Q: What does ωB97M-V/SMD//B3LYP-D4 give for the first transition state in the aqueous cleavage of the Si-O bond of SiF3-OZr(OH)3 (a cluster model of a silicate of Zr) by OH⁻ (3 further explicit waters, etchant at 1 mol/L, associative path; at this point: Si-O forms and H transfer)?
A: The Wiberg bond index of the Si–O bond to the leaving group is 0.89, the q_IAO(central Si) is 2.02 e, the net atomic charge of the leaving O from IAO population analysis is -1.01 e and the WBI of the forming Si–O bond is 0.25.

Task: estimate the r²SCAN on r²SCAN+rVV10 geometries result for a C atom (bonded to O and 2 C, and to O of the surface) of intact adsorbed hexafluoroacetylacetone (enol) on amorphous HfO2 with 6.7 F per nm² (coverage 0.84 per nm²) (remark: one small patch, and a learned potential made the glass; the surface is metastable, as it has a lower form; a bond of the surface opens).
Answer: atoms-in-molecules (AIM) charge on C in the ground state 1.15 e, final-state partial charge on C from Bader analysis, including the charge of the core hole 0.02 e and Bader electron gain ΔN of the adsorbate in response to core ionization (overestimates the transferred charge) 0.61

Q: What does RPBE//rev-vdW-DF2 give for the reaction RuCl2* + H* → RuCl* + HCl* on Al/Ru-terminated RuAl(110) (remark: this method puts whole depositions too far uphill)?
A: The ΔEr (each adsorbed species calculated separately) is 1.11 eV.

Q: What does DD-r²SCAN give for Ge-site Y (Y_Ge) in quartz-type GeO2 (total magnetic moment 1 μB for q = 0 and 0 μB for q = -1) (remark: the same atoms are lower as another defect; one vibration describes it poorly; such values missed their lab check)?
A: The SHR in charge state 0, from the geometry of charge state -1 is 77, the energy of the effective phonon mode at charge 0, 1D configuration coordinate for the 0/-1 transition is 17 meV, the SHR in charge state -1, from the geometry of charge state 0 is 94, the energy of the effective phonon mode at charge -1, 1D configuration coordinate for the 0/-1 transition is 21 meV, the emission FWHM at 0 K for electron capture in charge state 0 is 0.47 eV and the luminescence band width at 0 K for capture of a hole by the defect with charge -1 is 0.46 eV.

Task: estimate the DD-PBE0 result for F_O in a-InGaZnO4 (first shell of the O site before the defect is introduced: Ga at 1.89 Å, Zn at 2.02 Å, In at 2.18 Å) (remark: a learned potential made the glass; not checked against measurements; one site in one model).
Answer: Fermi level, counted upwards from the conduction band minimum, at which the ion takes two electrons and parts into a neutral O vacancy and a distant ion (charge +1) 0.43 eV

Task: estimate the DD-PBE0 on HSE06 geometries result for a C interstitial (C_i) in monoclinic Ga2O3 (charge +1, spin 1/2, about C1 symmetry, nucleus: Ga with 6 O at 1.91 to 2.10 Å, 2.76 Å from the atom with the most spin) (remark: this charge is never the stable one).
Answer: CQ(⁶⁹Ga) 14.7 MHz and atomic spin population (Voronoi partitioning) 0.007 electrons

Task: estimate the HSE06 on r²SCAN geometries result for an In atom (bonded to 6 O; 3.41 Å from the defect) at interstitial H (charge -1; as H on metal; nearest metals Zn at 1.8 Å, In at 1.9 Å, In at 2.9 Å, In at 3.3 Å and In at 3.4 Å) in amorphous indium gallium zinc oxide with an atomic ratio of In:Ga:Zn = 10:1:1 (remark: such values missed their lab check, which had only other elements; a learned potential made the glass; the structure isn't a minimum in HSE06; usually not the lowest form at this charge).
Answer: ¹¹⁵In NMR quadrupolar coupling parameter C_Q -211 MHz

Q: What does LAK ΔSCF on r²SCAN geometries give for an O atom (neighbours Zn at 1.92 Å (which has 5 O), In at 2.12 Å (5 O), Zn at 2.13 Å (4 O), In at 2.17 Å (6 O); 2.51 Å from the defect) at interstitial H (charge -1; as H on metal; nearest metals Zn at 1.7 Å, In at 1.9 Å, In at 2.7 Å, In at 3.3 Å and Ga at 3.3 Å) in amorphous indium gallium zinc oxide with an atomic ratio of In:Ga:Zn = 5:1:3 (remark: not checked against measurements; a learned potential made the glass; usually not the lowest form at this charge; without the cell's charged background, about 0.2 eV higher per unit of positive charge)?
A: The EB(O 1s) − ⟨EB(O 1s, defect-free film)⟩ is -0.69 eV.